Calculated properties

According to DFT (PBEsol), the band of the bend of CH bonded to two C and Hf (the 2nd highest in wavenumber of 6 such; 2 modes per cell) at the reacting site after the step O-H* + HfCp2Cl2 → O-Hf(C5H5)2Cl* + HCl on OH-terminated α-cristobalite SiO2(101) with 4.9 single Si-OH groups per nm² (simulation cell of 1.6 nm²) (remark: not checked against measurements; the product may have lower forms) has a surface-normal component of the infrared intensity per cell of 0.2 km/mol.
According to r2SCAN+rVV10, the band of the Hf-O stretch of OH bonded to Hf (mixed with the torsion of OH bonded to Hf; one mode per cell) at the reacting site before the step O-H* + AlMe3 → O-AlMe2* + CH4 on hydroxylated monoclinic HfO2(-111), with 2.3 terminal OH and 2.3 bridging OH per nm² (1.3 nm² cell) (remark: not checked against measurements) has a surface-normal component of the infrared intensity per cell of 2.7 km/mol.
According to r2SCAN+rVV10, the band of the scissor of SiH2 bonded to two O (one mode per cell) at the reacting site after the step O-H* + O-SiH2(NEt2)* → (O)2SiH2* + HNEt2 (earlier: SiH2(NEt2)2 binds at O-H and loses NEt2 as HNEt2) on amorphous InGaZnO4 surface with 6.9 OH groups per nm² (simulation cell of 1.2 nm²) (remark: not checked against measurements; one small patch, and a learned potential made the glass; the product may have lower forms) has a surface-normal component of the infrared intensity per cell of 50 km/mol.
According to rev-vdW-DF2, the band of the symmetric stretch of H bonded to two B (one mode per cell) at the reacting site after the step N-H* + B2H6 → N-B2H5* + H2 on β-Si3N4(0001) with 6.0 NH2/nm² and 6.0 NH/nm² (simulation cell of 1.5 nm²) (remark: not checked against measurements; the product may have lower forms) has a surface-normal component of the infrared intensity per cell of 7.9 km/mol.
According to r2SCAN+rVV10, the band of the symmetric stretch of H bonded to Ge and Si (one mode per cell) at the reacting site after the step Ge2H6(g) → Ge2H5* + H* (at the two atoms of one dimer (bare Si and bare Ge)) on pristine Si(001)(2×1) (simulation cell of 2.4 nm²) (remark: not checked against measurements; the product may have lower forms) has a surface-normal component of the infrared intensity per cell of 3.5 km/mol.